{"formula": "AlAg2NaCl6", "sg": "R3", "xc": "r2SCAN+SOC", "ΔE_f [eV/atom]": -1.37}
{"formula": "ordered Ga0.2Al0.8Sb", "sg": "Imm2", "xc": "r2SCAN", "theoretical bandgap [eV]": 1.27, "measured": "Ga0.2Al0.8Sb (alloy, F-43m): band gap 1.49 eV (300 K, cast ingot, p-type 8.6e17 to 2.8e18 cm-3, optical)"}
{"formula": "Sn2Ni", "sg": "I4/mcm", "xc": "PBEsol", "volume per atom [A^3/atom]": 18.5}
{"formula": "BiSeO", "sg": "I4/mmm", "xc": "r2SCAN", "remark": "without LO-TO splitting", "ω_max(Γ) [cm-1]": 399}
{"formula": "Sn2Ni2BaO7", "sg": "I4/mmm", "xc": "PBEsol", "remark": "not the ground state", "wavenumber of the lowest-lying optical phonon at the Brillouin zone centre (negative if imaginary) [cm-1]": 98.08}
{"formula": "RbBaCO3F", "sg": "P-6m2", "xc": "r2SCAN+D3(BJ)", "volume per atom [A^3/atom]": 18.9}
{"formula": "Au2ZnGa2", "sg": "P-3m1", "xc": "PBEsol", "volume per atom [A^3/atom]": 17.6}
{"formula": "W3ZrO8", "sg": "P1", "xc": "PET-MAD-S 1.6 (machine-learned potential)", "volume per atom [A^3/atom]": 10.6}
{"formula": "AgCuSr2", "sg": "P4/mmm", "xc": "HISS", "wavenumber of the lowest-lying optical phonon at the Brillouin zone centre (negative if imaginary) [cm-1]": 59.08}
{"formula": "CaSr2BaTe4", "sg": "Cmmm", "xc": "PBEsol", "volume per atom [A^3/atom]": 36.3}
{"formula": "FePt2Ni", "sg": "P4/mmm", "case": "-2.25% uniaxial strain along [001]", "xc": "EAM (force field)", "wavenumber of the lowest-lying optical phonon at the Brillouin zone centre (negative if imaginary) [cm-1]": 102.5}
{"formula": "Al3BP3As", "sg": "Pmm2", "xc": "HSE06", "theoretical minimum direct band gap [eV]": 1.500}
{"formula": "KBC", "sg": "P6_3/mmc", "xc": "r2SCAN+D3(BJ)", "volume per atom [A^3/atom]": 11.4}
{"formula": "Ga6P3Sb2As", "sg": "Cm", "xc": "r2SCAN+rVV10", "volume per atom [A^3/atom]": 23.0}
{"formula": "Hf2ZrSe4S2", "sg": "Cm", "xc": "r2SCAN", "volume per atom [A^3/atom]": 25.0}
{"formula": "In2GaPSb2", "sg": "I-4m2", "xc": "PBEsol", "ΔE_f [eV/atom]": -0.10}
{"formula": "Cd2Cs2F4BrCl", "sg": "I4mm", "case": "fixed Rb2Cd2F4BrCl cell", "xc": "HSE06", "theoretical bandgap [eV]": 4.55}
{"formula": "Fe2Na2OSe2", "sg": "I4/mmm", "xc": "HSE06", "volume per atom [A^3/atom]": 17.9}
{"formula": "HgRbCsF6", "sg": "P3m1", "xc": "PBEsol", "remark": "without LO-TO splitting", "ω_max(Γ) [cm-1]": 441}
{"formula": "MnAl2Pd9", "sg": "P-3m1", "xc": "rVV10", "remark": "doubtful: it includes the strain energy of another functional's geometry", "ΔE_f [eV/atom]": -0.42}
{"formula": "CuCNTe", "sg": "R3m", "xc": "r2SCAN", "Debye temperature Θ_D from the average sound velocity [K]": 223.9}
{"formula": "TiHf2S2Se4", "sg": "P3m1", "case": "-1.5% (0001) biaxial strain", "xc": "r2SCAN+D3(BJ)", "unit cell dimension a [angstrom]": 3.591, "cell parameter along the c axis [angstrom]": 18.25, "D_calc [g cm⁻³]": 6.394, "mean nearest-neighbour distance [angstrom]": 2.575, "shortest S–neighbor distance in the first coordination shell [angstrom]": 2.532, "maximum distance from S to its first-shell neighbors [angstrom]": 2.532}
{"formula": "NbMoTiC3", "sg": "C2", "xc": "PET-OMat-S (machine-learned potential)", "highest Gamma-point phonon wavenumber of the calculated cell [cm-1]": 695.0}
{"formula": "α-dimagnesium tricarbide", "xc": "PBEsol", "mean clamped-ion dielectric constant": 5.637, "mean long-wavelength refractive index": 2.374}